compound & symmetry & method & formation enthalpy [eV/atom] & expt. \\
\hline
ZrHgCd & F-43m, No. 216 & r2SCAN meta-GGA & 0.0 & - \\
CsH & I4$_{1}$md, No. 109 & r2SCAN meta-GGA & -0.2 & CsH (Fm-3m): formation enthalpy = -0.2923 eV/atom (298 K, dissociation pressure) \\
LiF & Fm-3m & r2SCAN meta-GGA & -3.2 & formation enthalpy = -145.7 kcal/mol (298 K) \\
2H-GaAs & - & r²SCAN+rVV10 & -0.4 & GaAs (F-43m): formation enthalpy = -71 kJ/mol (298 K) \\
YAB (YAl$_{3}$(BO$_{3}$)$_{4}$) & R32, No. 155 & r2SCAN meta-GGA & -3.1 & - \\
hexagonal GeSb2Te4 & R-3m & r²SCAN+rVV10 & -0.1 & formation enthalpy = -79.14 kJ/mol (layered tetradymite-like, 298 K, silver-saturated, extrapolated from 455-505 K, EMF of galvanic cells) \\
WMo$_{2}$Tc & Fm-3m, No. 225 & r2SCAN meta-GGA & 0.1 & - \\
Na$_{2}$ZnSnSe$_{4}$ & C2, No. 5 & r²SCAN+rVV10 & -0.9 & - \\
BaSiN$_{2}$ & C2/c, No. 15 & r2SCAN meta-GGA & -1.2 & - \\
Na$_{4}$HgTlSb & R3m, No. 160 & GGA-PBE & -0.3 & - \\
BiTaOF6 & P21 & r2SCAN meta-GGA & -3.0 & - \\
EuGdAlO4 & I4mm & r2SCAN meta-GGA & -3.4 & - \\